Compound; Symmetry; Case; Functional; Remark; θ_D from elastic constants [K]; observed
PdAl; R-3m, No. 166; lattice fixed to that of AuAl; r²SCAN; -; 267.1; -
B2 HfPt; Pm-3m; -; PBEsol; doubtful; 178.4; -
SnPbTi2O6; P4mm, No. 99; -; PBE; -; 332.2; -
Co; Fm-3m, No. 225; -; PBE; -; 500.7; Debye temperature 410 K (cubic)
InAlO3; R-3c, No. 167; -; PBEsol; -; 538.5; -
CSi5; P3m1, No. 156; -; PBEsol; -; 614.0; -
Al7P4As2Sb; Cm, No. 8; -; GFN1-xTB (tight binding); -; 377.4; -
BiGaO3; P6_3/mmc, No. 194; -; PBE; -; 332.2; -